formula & space group & system & functional & volume [Å³ per atom] \\
\hline
CBrN & Pmmn & (010)-plane biaxial strain: -1.6% & r2SCAN+D3(BJ) & 21.5 \\
Ga$_4$AlSb$_5$ & Cm & (11$\bar{2}$0)-plane biaxial strain: -0.8% & GGA-PBEsol & 28.4 \\